Calculated properties

LaN2OTa (space group #26) | optB88-vdW | calculated VBM–CBM gap: 1.21 eV; vs lab value: LaN2OTa (phase not stated): optical gap 2.0 eV (powder, diffuse reflectance onset)
(001) Al2Au8Mg surface (space group #12), 12.4 Å film | WC | DOS within ~0.2 eV of E_F: 0.271 states/eV per atom
(110) Cl2KRb surface (space group #225), 10.8 Å film | DFT (LDA) | VBM depth below vacuum: 5.74 eV
N3NbTiW (space group #156), neutral niobium-on-tungsten antisite, 24-atom cell, from the pure elements | WC (remark: doubtful: it includes the strain energy of another functional's geometry) | E_f: -1.85 eV